We ran transition-state theory on PBEsol with r2SCAN+rVV10's prefactor on a single Mo adatom on Ru(0001) with Ta in a quarter of its top layer (remark: not checked against measurements; the added element's arrangement is assumed) and found that its rate per path of hopping in the easiest direction (25 °C) is 3.6e-13 s⁻¹, its rate per path of hopping in the easiest direction (100 °C) is 3.8e-08 s⁻¹, its rate per path of hopping in the easiest direction (250 °C) is 0.020 s⁻¹ and its rate per path of hopping in the easiest direction (400 °C) is 30 s⁻¹. When a single rhodium atom on the (111) face of copper is calculated with transition-state theory on PBEsol with r2SCAN+rVV10's prefactor (remark: the same calculation in r2SCAN+rVV10 missed its lab check on barriers; functionals disagree on its spin; only a scale, as the barrier is under 3 kT), the rate per path of hopping in the easiest direction (25 °C) is 3.7e+11 s⁻¹, the rate per path of hopping in the easiest direction (100 °C) is 5.3e+11 s⁻¹, the rate per path of hopping in the easiest direction (250 °C) is 7.8e+11 s⁻¹ and the rate per path of hopping in the easiest direction (400 °C) is 9.8e+11 s⁻¹.